Simulation summary

r²SCAN+rVV10 predicts that the band of the O-H stretch of hydrogen-bonded OH bonded to Si (mixed with the O-H stretch of weakly hydrogen-bonded OH bonded to Hf and Si; the lower in wavenumber of 2 such; one mode per cell) at the reacting site after the step O-HfCl3* + HCOOH → O-HfCl2(O2CH)* + HCl (earlier: HfCl4 binds at O-H and loses Cl as HCl) on α-cristobalite SiO2(101) with a single-silanol density of 4.9 nm⁻² (A_cell = 1.6 nm²) (remark: the product may have lower forms) has a mean length of the bonds involved in the stretch of 0.971 Å, a Cartesian force constant of the bonded pair projected onto the bond axis of 44.6 eV/Å², a contribution of the assigned motion to the band of 60 % and a hydrogen-to-oxygen distance in the hydrogen bond of 1.82 Å.